Simulation summary

With PBEsol, we obtain for In4PbSi (space group R3m) a density of states N(E) averaged over approximately E$_F$ ± 0.2 eV of 0.416 states/eV per atom.
With PBE+SOC, we obtain for Hf$_2$NS (space group No. 123) a density of states N(E) averaged over approximately E$_F$ ± 0.2 eV of 0.516 states/eV per atom and an average v$_F$ of 8.000 10⁵ m/s.
With WC, we obtain for Nb2RhGa (space group Pmmm) a density of states N(E) averaged over approximately E$_F$ ± 0.2 eV of 0.605 states/eV per atom and an average v$_F$ of 4.850 10⁵ m/s.
With LDA, we obtain for YCd3 (space group Fm-3m) (at 3 GPa) a density of states N(E) averaged over approximately E$_F$ ± 0.2 eV of 0.299 states/eV per atom and an average v$_F$ of 8.703 10⁵ m/s.